[DFT (r2SCAN)] RbAgF2 (space group R-3m), neutral Rb-on-Ag antisite (Rb(Ag)), 28-atom cell: mean outward relaxation of the nearest neighbours around the defect = 0.492 Å, max. displacement of host atoms = 0.492 Å
[DFT (PBEsol)] D022 TaAl3 (space group I4/mmm), Ta-site Pb (Pb(Ta)), 1 in 9: substitution energy = 4.16 eV
[HSE06+D3(BJ)] Cu2Sb2S5 (space group C2/m): calculated E_gap = 0.00 eV
[MACE-MPA-0 (machine-learned potential)] Ta2Co3Au2 (space group R-3m), (0001)-oriented surface, 19.9 Å film: surface energy σ = 1.18 J m-2
[DFT (PBEsol)] Ba2LaFeO6 (space group Fm-3m) (remark: not the ground state): Voigt-Reuss-Hill Poisson ratio ν_VRH = 0.327, polycrystalline longitudinal sound velocity = 5.680 km s⁻¹, transverse wave speed cT in a polycrystalline solid = 2.881 km s⁻¹, θD^el = 394.7 K
[HISS] BaPdAs (space group P-6m2), (11-20) surface, 10.8 Å film (remark: doubtful: it includes the strain energy of another functional's geometry): surface energy σ = 0.86 J m-2
[DFT (PBEsol)] LaO2 (space group C2/m), (010) surface, 6.1 Å film: ionisation energy = 3.48 eV
[rev-vdW-DF2] rocksalt CdS (space group Fm-3m), Cd-site Pd (Pd(Cd)), 1 in 27 (remark: doubtful: it includes the strain energy of another functional's geometry): substitution energy = 0.93 eV
[BEEF-vdW] ordered Mg0.75Zn0.25Pt (space group C2/m), Mg-site Pb (Pb(Mg)) (next to 8 Pt and 4 Zn), 1 in 12 (remark: doubtful): mean density of states in a window of roughly ±0.4 eV centred on EF = 0.248 states/eV per atom
[DFT (PBEsol)] RhCo3Ni2 (space group Pm) (remark: doubtful: it relaxed to a cell whose proportions differ from the given one's by over 8%): net spin moment = 1.19 μB per atom
[hybrid DFT (HSE06)] V5As3 (space group C2/c), As-site Si (Si(As)) (next to 2 As and 8 V), 1 in 12: substitution energy = -1.14 eV
[DFT (r2SCAN)] ordered Mg0.5Cd0.25Zn0.25Se (space group Cm), (010)-oriented surface, 4.2 Å film: conduction band minimum below the vacuum level = 3.23 eV
[DFT (r2SCAN)] ordered CaPdAl2Si0.5Ge0.5 (space group Amm2): mean Si–neighbor distance (5 nearest neighbors) = 2.598 Å
[optB88-vdW] ZrTiSn (space group P31m), neutral Ti vacancy, 27-atom cell: mean density of states in a window of roughly ±0.4 eV centred on EF = 0.981 states/eV per atom
[TM] V2MnPd6 (space group C2/m) (remark: doubtful: it includes the strain energy of another functional's geometry): E_form = -0.20 eV atom⁻¹
[r2SCAN+rVV10] KCr3O8 (space group P-1), neutral O self-interstitial (O(i)), 36-atom cell: M_tot per cell = 9 Bohr magnetons, maximum local spin moment = 2.360 Bohr magnetons
[DFT (r2SCAN)] ordered TiIn1.5Al1.5 (space group Pmmm): mean density of states in a window of roughly ±0.4 eV centred on EF = 0.577 states/eV per atom
[hybrid DFT (HSE06)] ordered Ta0.75Nb0.25Sn2 (space group P422): mean atomic volume = 22.1 Å³ per atom
[PBEsol+SOC] Co4Pt (space group I4/m), (110)-oriented surface, 4.0 Å film: WF = 4.30 eV
[DFT (r2SCAN)] CoNiCu3Al5 (space group P4mm), (110)-oriented surface, 4.1 Å film: WF = 4.75 eV
[hybrid DFT (HSE06)] o-MAX TiMo2AlC2, Mo-site Re (Re(Mo)), 1 in 16: mean density of states in a window of roughly ±0.4 eV centred on EF = 0.341 states/eV per atom
[DFT (r2SCAN)] La2CoCuC (space group P4/mmm), neutral Co-on-C antisite (Co(C)), 30-atom cell, from the pure elements: ΔEf = 2.71 eV
[rev-vdW-DF2] epsilon-InSe, Se-site P (P(Se)) (site 1 of 2), 1 in 16 (remark: doubtful: the moment doesn't fit the electron count, so bands are partly filled on this k-mesh): M_tot per cell = 0.555 Bohr magnetons, maximum local spin moment = 0.050 Bohr magnetons
[hybrid DFT (HSE06)] ordered InP0.2As0.2Sb0.6 (space group Imm2): calculated E_gap = 0.23 eV
[N12] HgZn5S6 (space group P3m1), neutral Hg-on-Zn antisite (Hg(Zn)) (site 4 of 5), 48-atom cell, from the pure elements (remark: doubtful: it includes the strain energy of another functional's geometry): ΔEf = 1.54 eV
[SevenNet-l3i5 (machine-learned potential)] Zr3Nb2TaGe4 (space group P2/m): Hill-averaged shear modulus GH = 58.05 GPa, polycrystalline Young's modulus (Hill) = 154.2 GPa, ω_max(Γ) of the simulation cell = 268.2 cm-1, formation energy referenced to the P4/m phases of Zr5TaGe4 and Nb5TaGe4 = 5.808 meV atom⁻¹, Voigt-Reuss-Hill Poisson ratio ν_VRH = 0.328, polycrystalline longitudinal sound velocity = 5.190 km s⁻¹
[r2SCAN+D3(BJ)] NbSiSe (space group P4/nmm): mean density of states in a window of roughly ±0.2 eV centred on EF = 0.386 states/eV per atom
[HSEsol] ordered In0.2Al0.8P0.2Sb0.8 (space group I-4), (100)-oriented surface, 9.6 Å film: conduction band minimum below the vacuum level = 4.37 eV
[HISS] ordered Mg0.6Hg0.4Se (space group I-4m2), (100)-oriented surface, 6.4 Å film: calculated E_gap = 2.17 eV
[DFT (PBEsol)] YRhAu2 (space group I-4m2): K0 = 148 GPa
[DFT (PBEsol)] SNAS (Sr3Al3Si2NbO14): E_form = -3.04 eV atom⁻¹
[mBEEF] Ag4Al3 (space group Cm), (010)-oriented surface, 7.4 Å film: mean density of states in a window of roughly ±0.2 eV centred on EF = 0.305 states/eV per atom